compound	symmetry	theory	result
crystal of ZnTe grown at anion share 1 and a temperature of 600 °C, with lithium doping of 10^17.65 per cm³	-	HSE (33% exact exchange) defect energies with mass action	log₁₀ of the hole density in cm⁻³ 17.56; log₁₀ solid solubility (cm⁻³) 19.30; dopant supersaturation -0.467 eV
Pd8Sb3	R-3c	r²SCAN	total magnetic moment per atom 0.0 Bohr magnetons per atom
Hf(HPO3)2	P21/c	r2SCAN+rVV10	volume 15 Å³/atom
In2O3: In2O3 with 2 Sn added and 3 In removed, in charge state −1, structure 0ec45e	-	PBEsol	relative energy (starting structure = 0) 2.48 eV
trigonal ScGeSbO6	P321, No. 150	r²SCAN	calculated bandgap 2.9 eV
Cu–0.22% Y with a grain size of 60 nm and Σ5(310) grain boundaries	-	PBE activation and segregation energies in a Korhonen-type stress, solute and void model	log10 lifetime (h) 3.10
cubic ScNiSn	F-43m, No. 216	r²SCAN	ΔHf -0.6 eV per atom
Sr3O(OH)4	R-3m	vdW-DF-cx	total magnetic moment per atom 0.0 Bohr magnetons per atom